First-principles data

hydroxylated (101) face of α-cristobalite (SiO2) bearing 4.9 Q³ silanols per nm², etch step (*CH2)(*O)2SiF + HCl(g) → (*CH2)(*O)SiClF + *OH (HCl breaking the Si-O back bond; CH2 in place of one of the site's O neighbours), 1.63 nm² surface cell / r2SCAN+rVV10 / length of the new Si-Cl bond in the product: 2.08 Å / length of the new O-H bond in the product: 0.97 Å
OH/NH-terminated β-Si3N4(0001) (6.0 OH/nm², 6.0 NH/nm²), etch step (*N)2(*NH)Si(OH) + HCl(g) → (*N)(*NH)SiCl(OH) + *NH (HCl breaking the Si-N back bond (to *N)), 1.50 nm² surface cell / r2SCAN+rVV10 (remark: the surface is metastable, as it has a lower form) / length of the new Si-Cl bond in the product: 2.07 Å / length of the new N-H bond in the product: 1.02 Å
mono-H-terminated Si(100)-(2×1) (one H bonded to each dimer atom), etch step (*Si)2(*SiH)SiH + HCl(g) → (*Si)(*SiH)SiHCl + *SiH (HCl breaking the Si-Si back bond), 1.18 nm² surface cell / r2SCAN+rVV10 / length of the new Si-Cl bond in the product: 2.08 Å / length of the new Si-H bond in the product: 1.48 Å
(100)-(2×1) Si0.5Ge0.5 with one Cl on each dimer atom, etch step (*Ge)(*GeCl)(*Si)SiCl + HCl(g) → (*Ge)(*GeCl)SiCl2 + *SiH (HCl breaking the Si-Si back bond), 1.22 nm² surface cell / r2SCAN+rVV10 (remark: one random arrangement of the alloy) / length of the new Si-Cl bond in the product: 2.05 Å / length of the new Si-H bond in the product: 1.49 Å